DFT results

gamma-CuBr (space group F-43m) by DFT-PBEsol → unit-cell edge length a 5.589 Å, ρ 5.458 g/cc, average nearest-neighbor distance 2.420 Å, average distance from Br to its 4 nearest neighbors 2.420 Å; vs expt.: a = 5.679 Å (γ, zincblende, 293 K), density 5.1 g/cm³
RhO2 (space group P42/mnm) by DFT-PBEsol → unit-cell edge length a 4.466 Å, unit-cell edge length c 3.079 Å, ρ 7.295 g/cc, average nearest-neighbor distance 1.939 Å, distance from rhodium to the closest atom in its first coordination shell 1.939 Å, largest Rh–ligand distance in the first coordination shell 1.963 Å; vs expt.: a = 4.489, c = 3.09 Å (rutile), density 7.2 g/cm³ (tetragonal, 298 K)